First-principles data

- Ni5Pt2Sb (space group Fmmm), 121Sb Mössbauer spectrum: DFT (r2SCAN) antimony isomer shift referenced to InSb 2.90 mm/s, quadrupole coupling eQV_zz at the Sb site -2.69 mm/s, EFG V_zz (Sb) 6.14 ×10²¹ V/m², η of the EFG at Sb 0.28
- Au5 Cu6 Sb1 (space group Immm), 121Sb Mössbauer spectrum: DFT (r2SCAN) antimony isomer shift referenced to InSb -0.67 mm/s, quadrupole coupling eQV_zz at the Sb site 2.93 mm/s, EFG V_zz (Sb) -6.68 ×10²¹ V/m², η of the EFG at Sb 0.60
- Rb2CeSb2O6 (space group C2/m), 121Sb Mössbauer spectrum: r2SCAN+rVV10 antimony isomer shift referenced to InSb -0.34 mm/s, quadrupole coupling eQV_zz at the Sb site 14.22 mm/s, EFG V_zz (Sb) -32.4 ×10²¹ V/m², η of the EFG at Sb 0.01
- Ag1 Sb1 Te1 (space group C2/m), 121Sb Mössbauer spectrum: r2SCAN+rVV10 antimony isomer shift referenced to InSb -3.31 mm/s, quadrupole coupling eQV_zz at the Sb site 6.45 mm/s, EFG V_zz (Sb) 14.7 ×10²¹ V/m², η of the EFG at Sb 0.98
- Au1 K2 Sb1 (space group Cmcm), 121Sb Mössbauer spectrum: r2SCAN+rVV10 antimony isomer shift referenced to InSb 1.05 mm/s, quadrupole coupling eQV_zz at the Sb site 6.26 mm/s, EFG V_zz (Sb) -14.3 ×10²¹ V/m², η of the EFG at Sb 0.08
- Ta5VSb2 (space group P-4m2), 121Sb Mössbauer spectrum: DFT (r2SCAN) antimony isomer shift referenced to InSb 3.77 mm/s, quadrupole coupling eQV_zz at the Sb site -0.96 mm/s, EFG V_zz (Sb) 2.19 ×10²¹ V/m², η of the EFG at Sb 0.94
- Cd1 P1 Sb1 Sn1 (space group Cc), 121Sb Mössbauer spectrum: r2SCAN+rVV10 antimony isomer shift referenced to InSb -0.07 mm/s, quadrupole coupling eQV_zz at the Sb site 11.59 mm/s, EFG V_zz (Sb) -26.4 ×10²¹ V/m², η of the EFG at Sb 0.61
- Sb1 Sr1 Zn1 (space group C2/m), 121Sb Mössbauer spectrum: r2SCAN+rVV10 antimony isomer shift referenced to InSb 1.08 mm/s, quadrupole coupling eQV_zz at the Sb site -3.24 mm/s, EFG V_zz (Sb) 7.38 ×10²¹ V/m², η of the EFG at Sb 0.41
- Rh2GeSb (space group P21/m), 121Sb Mössbauer spectrum: DFT (r2SCAN) antimony isomer shift referenced to InSb 1.19 mm/s, quadrupole coupling eQV_zz at the Sb site 5.59 mm/s, EFG V_zz (Sb) 12.7 ×10²¹ V/m², η of the EFG at Sb 0.98
- O6 Ra2 Sb1 Yb1 (space group Fm-3m), 121Sb Mössbauer spectrum: DFT (r2SCAN) antimony isomer shift referenced to InSb 8.10 mm/s, quadrupole coupling eQV_zz at the Sb site 0.04 mm/s, EFG V_zz (Sb) -0.084 ×10²¹ V/m², η of the EFG at Sb 0.10
- β-lithium antimonide, 121Sb Mössbauer spectrum: DFT (r2SCAN) antimony isomer shift referenced to InSb 1.91 mm/s, quadrupole coupling eQV_zz at the Sb site 0.00 mm/s
- P1 Ru1 Sb1 (space group P21/c), 121Sb Mössbauer spectrum: DFT (r2SCAN) antimony isomer shift referenced to InSb -1.00 mm/s, quadrupole coupling eQV_zz at the Sb site -9.58 mm/s, EFG V_zz (Sb) 21.9 ×10²¹ V/m², η of the EFG at Sb 0.81
- Ag1 Ba1 Mg1 Sb2 (space group I-4m2), 121Sb Mössbauer spectrum: r2SCAN+rVV10 antimony isomer shift referenced to InSb 0.11 mm/s, quadrupole coupling eQV_zz at the Sb site -9.45 mm/s, EFG V_zz (Sb) 21.6 ×10²¹ V/m², η of the EFG at Sb 0.53
- Li1 Pb1 Sb1 (space group P4/nmm), 121Sb Mössbauer spectrum: r2SCAN+rVV10 antimony isomer shift referenced to InSb 0.06 mm/s, quadrupole coupling eQV_zz at the Sb site -2.12 mm/s, EFG V_zz (Sb) 4.84 ×10²¹ V/m², η of the EFG at Sb 0.00
- Cs2 Lu2 S1 Sb2 (space group I4/mmm), 121Sb Mössbauer spectrum: r2SCAN+rVV10 antimony isomer shift referenced to InSb 1.10 mm/s, quadrupole coupling eQV_zz at the Sb site 3.27 mm/s, EFG V_zz (Sb) -7.47 ×10²¹ V/m², η of the EFG at Sb 0.00
- Cu2 Pd9 Sb1 (space group P4/mmm), 121Sb Mössbauer spectrum: DFT (r2SCAN) antimony isomer shift referenced to InSb 0.72 mm/s, quadrupole coupling eQV_zz at the Sb site 0.80 mm/s, EFG V_zz (Sb) -1.83 ×10²¹ V/m², η of the EFG at Sb 0.00
- Ga2 Pd6 Sb1 (space group P-62m), 121Sb Mössbauer spectrum: DFT (r2SCAN) antimony isomer shift referenced to InSb 1.77 mm/s, quadrupole coupling eQV_zz at the Sb site -4.73 mm/s, EFG V_zz (Sb) 10.8 ×10²¹ V/m², η of the EFG at Sb 0.00
- Ba3 Cs2 Cu2 S10 Sb2 (space group C2/m), 121Sb Mössbauer spectrum: r2SCAN+rVV10 antimony isomer shift referenced to InSb -2.37 mm/s, quadrupole coupling eQV_zz at the Sb site 12.10 mm/s, EFG V_zz (Sb) -27.6 ×10²¹ V/m², η of the EFG at Sb 0.03
- filled skutterudite EuOs4Sb12, 121Sb Mössbauer spectrum: r2SCAN+rVV10 antimony isomer shift referenced to InSb 0.10 mm/s, quadrupole coupling eQV_zz at the Sb site 8.84 mm/s, EFG V_zz (Sb) -20.2 ×10²¹ V/m², η of the EFG at Sb 0.44
- Mg1 Sb2 Zn2 (space group P-3m1), 121Sb Mössbauer spectrum: DFT (r2SCAN) antimony isomer shift referenced to InSb 0.95 mm/s, quadrupole coupling eQV_zz at the Sb site -1.71 mm/s, EFG V_zz (Sb) 3.89 ×10²¹ V/m², η of the EFG at Sb 0.00
- N1 Sb3 Sc5 (space group P63/mcm), 121Sb Mössbauer spectrum: DFT (r2SCAN) antimony isomer shift referenced to InSb 1.44 mm/s, quadrupole coupling eQV_zz at the Sb site -4.79 mm/s, EFG V_zz (Sb) 10.9 ×10²¹ V/m², η of the EFG at Sb 0.85
- Br5 Sb1 Tl2 (space group C2), 121Sb Mössbauer spectrum: r2SCAN+rVV10 antimony isomer shift referenced to InSb -8.15 mm/s, quadrupole coupling eQV_zz at the Sb site -0.54 mm/s, EFG V_zz (Sb) 1.23 ×10²¹ V/m², η of the EFG at Sb 0.49
- CuSnSbSe3 (space group P21/m), 121Sb Mössbauer spectrum: r2SCAN+rVV10 antimony isomer shift referenced to InSb -7.10 mm/s, quadrupole coupling eQV_zz at the Sb site 1.04 mm/s, EFG V_zz (Sb) -2.38 ×10²¹ V/m², η of the EFG at Sb 0.78
- Hf3 Ni1 Sb2 Ti3 (space group P-62m), 121Sb Mössbauer spectrum: DFT (r2SCAN) antimony isomer shift referenced to InSb 2.04 mm/s, quadrupole coupling eQV_zz at the Sb site -2.63 mm/s, EFG V_zz (Sb) 5.99 ×10²¹ V/m², η of the EFG at Sb 0.18
- Mg1 O24 P6 Sb2 V4 (space group C2), 121Sb Mössbauer spectrum: DFT (r2SCAN) antimony isomer shift referenced to InSb -10.08 mm/s, quadrupole coupling eQV_zz at the Sb site 5.46 mm/s, EFG V_zz (Sb) -12.4 ×10²¹ V/m², η of the EFG at Sb 0.17
- Au6 In1 Sb1 (space group P4/mmm), 121Sb Mössbauer spectrum: DFT (r2SCAN) antimony isomer shift referenced to InSb -3.44 mm/s, quadrupole coupling eQV_zz at the Sb site -1.84 mm/s, EFG V_zz (Sb) 4.20 ×10²¹ V/m², η of the EFG at Sb 0.00
- Ba4SbP (space group P4/mmm), 121Sb Mössbauer spectrum: r2SCAN+rVV10 antimony isomer shift referenced to InSb 1.22 mm/s, quadrupole coupling eQV_zz at the Sb site 0.30 mm/s, EFG V_zz (Sb) -0.68 ×10²¹ V/m², η of the EFG at Sb 0.00
- Br1 O2 Sb1 Zn1 (space group P21/m), 121Sb Mössbauer spectrum: r2SCAN+rVV10 antimony isomer shift referenced to InSb -5.77 mm/s, quadrupole coupling eQV_zz at the Sb site 13.17 mm/s, EFG V_zz (Sb) -30.0 ×10²¹ V/m², η of the EFG at Sb 0.32
- MgSb2H4F16 (space group P-1), 121Sb Mössbauer spectrum: r2SCAN+rVV10 antimony isomer shift referenced to InSb 10.00 mm/s, quadrupole coupling eQV_zz at the Sb site 4.72 mm/s, EFG V_zz (Sb) -10.8 ×10²¹ V/m², η of the EFG at Sb 0.59
- Ac1 K1 Li2 Sb2 (space group P-3m1), 121Sb Mössbauer spectrum: r2SCAN+rVV10 antimony isomer shift referenced to InSb 1.52 mm/s, quadrupole coupling eQV_zz at the Sb site -1.09 mm/s, EFG V_zz (Sb) 2.49 ×10²¹ V/m², η of the EFG at Sb 0.00
- La7 Sb1 Se5 (space group Cmcm), 121Sb Mössbauer spectrum: r2SCAN+rVV10 antimony isomer shift referenced to InSb 1.25 mm/s, quadrupole coupling eQV_zz at the Sb site 4.04 mm/s, EFG V_zz (Sb) -9.22 ×10²¹ V/m², η of the EFG at Sb 0.89
- Ac1 S4 Sb1 Tl2 (space group Imma), 121Sb Mössbauer spectrum: r2SCAN+rVV10 antimony isomer shift referenced to InSb -8.32 mm/s, quadrupole coupling eQV_zz at the Sb site 1.03 mm/s, EFG V_zz (Sb) -2.34 ×10²¹ V/m², η of the EFG at Sb 0.90